Q: What does r2SCAN meta-GGA give for amorphous InGaZnO₄ with an O vacancy, quenched at a rate of 270 K/ps (structure 3, 168 atoms per cell) (remark: a learned potential made the glass; not checked against measurements)?
A: The mean energy over all O sites, relative to the most stable form found (charge +2, each only locally relaxed) is 1.56 eV and the standard deviation of the energy over all O sites (charge +2, each only locally relaxed) is 0.83 eV.